Simulation summary

hydroxylated (111) surface of MgO with a bridging OH coverage of 13.1 nm⁻², surface O atom (bonded to 2 H; accepting 2 H bonds from O, donating an H bond to F; 2.3 Å above the adsorbate-free surface's top heavy atom) beside reacted HF (split into F (on Mg) and H2O (with OH from the slab, with no bond to the surface)), areal coverage of 1.09 per square nanometer
functional: PBEsol ΔSCF on r²SCAN+rVV10 geometries
remark: its lab check passed, but had no case like this; other products may be lower
O 1s XPS binding energy referred to the vacuum level of the surface before adsorption and calibrated to a single measured peak: 536.86 eV
O 1s chemical shift referenced to the substrate's own O 1s line: 4.50 eV

ZrF4 (β polymorph), (-111) surface, reaction Zr* + 4 F* + 3 Hacac(g) → Zr vacancy + ZrF(acac)3(g) + 3 HF(g) at a top Zr atom (originally bonded to 6 F), periodic surface cell, 1.80 nm² in area
functional: RPBE//r²SCAN+rVV10
remark: r2SCAN+rVV10 missed its lab check on which materials etch
total reaction energy per atom removed: 1.59 eV

gas-phase dissociative ionization e⁻ + GaF3(PMe3) → GaF2(PMe3) + F⁺ + 2 e⁻
functional: ωB97M-V//ωB97X-D3(BJ)
remark: not checked against measurements
thermochemical threshold at 0 K: 23.03 eV

otherwise clean Si(001)-(2×1) with one subsurface P atom directly below the reaction site, reaction SiH2Cl* → SiHCl* + H* (decomposition of an adsorbed fragment; the group's H moves to a surface Si atom that is three or more bonds from its site, and its Si atom bonds to a surface Si atom that is two bonds from its site) at the two atoms of one dimer (Si-SiH2Cl and Si-Cl), slab model with a 2.36 nm² lateral cell
functional: r²SCAN+rVV10
remark: this method missed its lab check on barriers; a bare dimer is flat rather than buckled in some state; a spin crossing wasn't calculated; its electronic state is in doubt
activation energy E_a: 0.82 eV
reverse barrier height E_b,rev: 1.33 eV

asymmetric 48.6° grain boundary (2 -5 0)/(-14 -1 8) (Σ87) in L12 Al3Sc
functional: DFT-r2SCAN
radius of the largest empty sphere, measured to the nearest nucleus: 2.35 Å

[Co(CH3S)(H2O)5]⁺(aq), octahedral, quartet, ligand bound by 1 thiol S; ligand, in any protonation state: methanethiolate
functional: B3LYP-D4/C-PCM with no outer waters
highest harmonic vibrational frequency: 3837 cm^-1

gaseous TiFCl, name: chlorofluorotitanium
functional: binary-encounter-Bethe (BEB) theory on Hartree-Fock orbitals with an ωB97M-V threshold
remark: not checked against measurements; Hartree-Fock's electronic state may differ from DFT's
total ionisation cross section σ_ion for 10 eV electrons: 0.124 Å²
total ionisation cross section σ_ion for 12 eV electrons: 0.259 Å²
total ionisation cross section σ_ion for 15 eV electrons: 1.09 Å²
total ionisation cross section σ_ion for 20 eV electrons: 2.73 Å²
total ionisation cross section σ_ion for 30 eV electrons: 4.98 Å²
total ionisation cross section σ_ion for 50 eV electrons: 6.85 Å²

gaseous tin tetrabromide (SnBr4), Sn atom (bonded to 4 Br), one molecule in free space
functional: r²SCAN+rVV10
length of the Sn–Br bond: 2.45 Å

amorphous indium zinc oxide (In:Zn = 2:1 in atomic ratio) with interstitial hydrogen, structure 3, 168 atoms per cell
functional: HSE06 + transition-state theory with r²SCAN prefactors
remark: a learned potential made the glass; the activation energy is too high, to judge by measurements; the highest saddle's energy is only estimated
log10 of the defect diffusivity in cm²/s, charge +1, 100 °C: -23.9
log10 of the defect diffusivity in cm²/s, charge +1, 200 °C: -19.3
log10 of the defect diffusivity in cm²/s, charge +1, 300 °C: -16.3
log10 of the defect diffusivity in cm²/s, charge +1, 400 °C: -14.1

dissociation of ZrHF3 into ZrF3 and H in the gas phase
functional: ωB97M-V//ωB97X-D3(BJ)
remark: not checked against measurements
0 K bond dissociation energy: 3.16 eV

cleavage of the Si–N bond in the silicon nitride model cluster Si(NHSiH3)3-NH2 by aqueous HF2⁻ in the presence of NH4⁺, 1 M pre-complexed etchant, +3 explicit H2O, associative route
functional: PBE0-D3(BJ)/SMD//B3LYP-D4
remark: this method missed its lab check
ΔG_RC relative to isolated reactants (T = 25 °C): -8.3 kJ mol⁻¹
G_rel of the 1st TS (forming Si–F bond, 25 °C, zero at separated reactants): 34.5 kJ mol⁻¹
relative Gibbs energy of the intermediate adduct (25 °C, separated reactants taken as zero): -25.2 kJ mol⁻¹
ΔG‡(TS2) with respect to the separated reactants for Si–N bond scission at 25 °C: -3.9 kJ mol⁻¹
Gibbs free energy of the product complex relative to the separated reactants at 25 °C: -36.7 kJ mol⁻¹

dissociation of adsorbed Cu(CH3) into Cu* and CH3* on Cu(111)
functional: rev-vdW-DF2
remark: this method puts whole depositions too far uphill
reaction energy with each species adsorbed separately: 0.17 eV

AlEt3 adsorbed on bare Ge(100), with buckled dimers (p(2×2)), coverage 0.78 per nm², reacted: split into AlC4H10 (on Ge) and C2H5 (on Ge), 1 Al-C bond opened
functional: r²SCAN+rVV10
remark: this method missed its lab check; counts from the monomer, though the vapour can be largely dimers; other products may be lower
energy change on reactive adsorption of the gas-phase molecule (negative if exothermic): -2.31 eV

ligand-dissociation step Ru(cyclo[CH2CHCHCHCHCH])(CO)3* ⟶ Ru(CO)3* + cyclo[CH2CHCHCHCHCH]* at the Ru(10-15) surface
functional: harmonic transition-state theory on optB88-vdW//rev-vdW-DF2
remark: the same calculation in rev-vdW-DF2 missed its lab check on barriers
decadic logarithm of the forward rate coefficient in s⁻¹ at 200 °C: 9.6
decadic logarithm of the forward rate coefficient in s⁻¹ at 300 °C: 10.2
decadic logarithm of the forward rate coefficient in s⁻¹ at 400 °C: 10.6
log10 of the reverse rate coefficient in s⁻¹ per surface site at 300 °C, for unit coverages of the reacting species: 1.0

bare a-Al2O3 slab, reaction Al(hfac)* + Hhfac(g) → Al(hfac)2* + H* (on O) at a top Al atom (originally bonded to 3 O), periodic surface cell, 1.11 nm² in area
functional: RPBE//r²SCAN+rVV10
remark: not checked against measurements; a state may be metastable; crowded by its periodic images; one patch of a glass that a learned potential made
ΔE_rxn for the ligand-uptake step: -0.50 eV

gaseous ZnClI, name: chloroiodozinc
functional: B2GP-PLYP-D3(BJ)//ωB97X-D3(BJ)
remark: not checked against measurements; probably a little low, as the bonds to iodine come out too short
vertical electron affinity: 0.32 eV
VDE (anion): 2.30 eV

amorphous InGaZnO4 with a low mass density of 5.53 g cm⁻³, O atom (bonded to 1 In, 1 Ga and 1 Zn at 1.82 to 2.11 Å), pristine, quenched model 8
functional: DFT-r2SCAN
remark: such values missed their lab check; a learned potential made the glass
¹⁷O C_Q: 5.72 MHz
EFG asymmetry parameter η: 0.42

Sn(NMe2)4 adsorbed on bare InP(110), coverage 0.68 per nm², reacted: split into SnC6H18N3 (on In) and C2H6N (on P), 1 Sn-N bond opened
functional: RPBE-D3//r²SCAN+rVV10
remark: the same calculation in r2SCAN+rVV10 missed its lab check; other products may be lower
energy change on reactive adsorption of the gas-phase molecule (negative if exothermic): -2.13 eV

RP-phase Ba2SnO4, fully relaxed, space group I4/mmm, axes of the ideal Ruddlesden-Popper cell with a ≤ b
functional: DFT-PBEsol
length of lattice vector a: 4.151 Å
lattice parameter b: 4.151 Å
lattice parameter c: 13.165 Å
volume per f.u.: 113.43 Å³

Si (elemental silicon), S interstitial defect, in the most stable geometry along its diffusion pathway
functional: DFT-r2SCAN
remark: this method missed its lab check
lowest principal elastic dipole moment at charge 0 (positive sign: defect expands the lattice): 3.7 eV
second-largest principal component of the elastic dipole tensor for charge state 0 (positive if the defect expands the lattice): 5.6 eV
largest principal value of the elastic dipole tensor in charge state 0 (positive for lattice expansion): 24.7 eV

gas-phase FeCl(CO)2⁺ production via e⁻ + FeCl(CO)3 → FeCl(CO)2⁺ + CO + 2e⁻
functional: r²SCAN-D4//ωB97X-D3(BJ)
remark: not checked against measurements; a ground state's spin is unsure
thermochemical threshold at 0 K: 9.52 eV

cyclic CCHCHCHCH adsorbed on the Mo(111) surface
functional: r²SCAN+rVV10//rev-vdW-DF2
remark: the same calculation in rev-vdW-DF2 missed its lab check
formation energy (reference species: CH4(g), H2(g)): 4.70 eV

metal-to-metal interface of fcc Ir(001) with an interfacial F dose of 6.8 × 10¹⁴ at/cm², lower layer first, close-packed rows parallel
functional: DFT-r2SCAN
remark: this method missed its lab check; an idealized interface; the parted faces rebuild; a lower structure may exist
W_sep,min: 3.40 J m⁻²

nickel interstitial in amorphous SiO2, total charge +1, E_F halfway between the band edges, sample mean over cells with the metal at each cell's lowest-energy site
functional: r²SCAN+rVV10 on r²SCAN geometries
remark: not checked against measurements; a learned potential made the glass
dissolution energy relative to bulk Ni: 2.37 eV
insertion energy relative to an isolated Ni atom: -2.48 eV

a shorted capacitor of tetragonal (P4mm) BaTiO3 (001) between Pt(001) electrodes, 17 cation planes thick, ending in BaO, at -1% biaxial strain, fcc Pt strained to fit the film, abrupt single-domain model, planes counted from the interface that the polarization points away from
functional: r²SCAN+rVV10
remark: not checked against measurements
mean cation Bader charge q_Bader in cation plane 7: 1.56 e
mean cation Bader charge q_Bader in cation plane 8: 2.28 e
mean cation Bader charge q_Bader in cation plane 9: 1.56 e
mean cation Bader charge q_Bader in cation plane 10: 2.28 e
mean cation Bader charge q_Bader in cation plane 11: 1.56 e
mean cation Bader charge q_Bader in cation plane 12: 2.28 e

GaSb (gallium(III) antimonide) [F-43m, no. 216], Bi substituting for Sb at the (110) antiphase boundary, charge state 0
functional: r²SCAN (VASP)
remark: not checked against measurements
segregation energy at the site closest to the fault plane (negative = bound): -0.070 eV

gas-phase dissociative ionization e⁻ + MeCp → C6H6⁺ (SMILES CC1=CC=C[C]1) + H + 2 e⁻, parent molecule: methylcyclopentadienyl radical
functional: r²SCAN-D4//ωB97X-D3(BJ)
remark: not checked against measurements; a ground state's spin is unsure
thermochemical threshold at 0 K: 12.66 eV

Al3Hf [I4/mmm, no. 139], vacancy on the Al sublattice, Wyckoff multiplicity 2, site symmetry 4/mmm, D0_22 structure
functional: PBEsol + dilute-defect thermodynamics with r²SCAN vibrations
remark: the same calculation in r2SCAN missed its lab check on diffusion in compounds
base-10 logarithm of the equilibrium number of defects per lattice site at 400 °C in the stoichiometric compound: -16.8
log10 of the equilibrium defect site fraction (per lattice site) at 400 °C, 0.2 at.% Al excess: -19.3
log10 of the equilibrium defect site fraction (per lattice site) at 400 °C, 0.2 at.% Hf excess: -15.2

initially bare a-HfO2 with 2.5 HF adsorbed per nm², periodic surface cell, 1.20 nm² in area
functional: HSE06//r²SCAN+rVV10
remark: a rebuilt layer, which a real surface needn't reach; one patch of a glass that a learned potential made
ΔV_vac relative to the unmodified surface, referenced to the bulk-like potential in the slab interior: -0.69 eV

the aqueous cleavage of the Si-O bond of SiF2-O in the ring SiF2O(SiH2O)4 (a cluster model of SiO2) by HF with H3O⁺, 3 further explicit waters, etchant at 1 mol/L, its parts already together, associative path
functional: PBE0-D3(BJ)/SMD//B3LYP-D4
remark: this method missed its lab check; in ωB97M-V/SMD it lies below a neighboring minimum, so is no barrier from that side
TS2 free energy referenced to the free reactants (H-transfer step, T = 25 °C): 43.9 kJ mol⁻¹
G(TS3, Si-O breaking) − ΣG(isolated reactants) at 25 °C: 51.2 kJ mol⁻¹

4H-SiC [P63mc], Mo on Si's site, on the 2a site with 4 C neighbours at a mean 1.88 Å
functional: r²SCAN with HSE06 band edges
remark: less sure for a partly filled d or f shell; the host's gap may be too narrow
trap level E_t − E_v (2+/+): 0.80 eV
trap depth E_c − E_t (2+/+): 2.33 eV
trap level E_t − E_v (+/0): 1.36 eV
trap depth E_c − E_t (+/0): 1.77 eV

WO2F adsorbed on W(110)
functional: optB88-vdW//rev-vdW-DF2
remark: the same calculation in rev-vdW-DF2 missed its lab check
adsorption energy E_ads (negative = bound): -5.16 eV
energy of formation from W(s), HF(g), H2O(g) and H2(g): -3.74 eV